r2SCAN predicts that Zr4RhN2 [#63] has a volume of 16 A^3/atom.
r2SCAN predicts that CaY3Pt2 [Pmc21] has a volume of 25 A^3/atom.
r2SCAN predicts that Sr2Pd15Bi2 [#166] has a volume of 18 A^3/atom.
r2SCAN+rVV10 gives HoICl2 [C2/m] a volume of 34 A^3/atom.
r2SCAN predicts that Ti4PN3 [P63/mmc] has a volume of 11 A^3/atom.
r2SCAN+rVV10 gives MgSnI4 [#12] a volume of 38 A^3/atom.
r2SCAN gives CoMnN2 [R3m] a volume of 10 A^3/atom.
r2SCAN predicts that Ba8Bi10O27 [R-3] has a volume of 17 A^3/atom.